First-principles data

Ni4LaB4 (P4_2/n)
functional: r2SCAN
formation energy: -0.40 eV per atom

GaV4AsN2 (P-6m2)
functional: r2SCAN
electrons per atom (filled shells, As 4s): 1.6
band centre from the Fermi level (filled shells, As 4s): -12.16 eV
electrons per atom (filled shells, As 4p): 3.5
band centre from the Fermi level (filled shells, As 4p): -4.36 eV
electrons per atom (filled shells, N 2p): 4.1
band centre from the Fermi level (filled shells, N 2p): -6.33 eV